DFT results

| compound | symmetry | method | total magnetic moment per atom [μB/atom] |
|---|---|---|---|
| CrTiCl$_6$ | No. 15 | r2SCAN+U+rVV10 | 0.00 |
| Sc$_3$Co$_7$Ga$_2$ | No. 166 | r²SCAN | 0.00 |
| Ra$_2$LaWO$_6$ | No. 166 | r2SCAN+U | 0.00 |
| Ba$_2$Ru$_3$O$_{10}$ | No. 12 | r²SCAN | 0.01 |
| Mo2Fe21B6 | Fm-3m | r²SCAN | 1.60 |
| Ni$_2$Te$_2$BrCl | No. 25 | r2SCAN+rVV10 | 0.02 |
| InAlVCl$_6$ | No. 163 | r2SCAN+U+rVV10 | 0.00 |
| Mn2AgZn9 | P4/mmm | r²SCAN | 0.00 |
| KSrPuO$_4$ | No. 8 | r²SCAN | 0.00 |
| Rb$_2$CeCuCl$_8$ | No. 2 | r2SCAN+U+rVV10 | 0.00 |
| GdPdHg | P-62m | r²SCAN | 2.49 |
| TaMnP | No. 189 | r²SCAN | 0.24 |
| Yb3Ni7B2 | P63/mmc | r²SCAN | 0.00 |
| SrNp(PO4)2 | Cmce | r2SCAN+U | 0.25 |
| NiV$_2$O$_6$·4H$_2$O | No. 15 | r2SCAN+U | 0.00 |
| CuMnSe$_2$ | No. 115 | r²SCAN | 1.00 |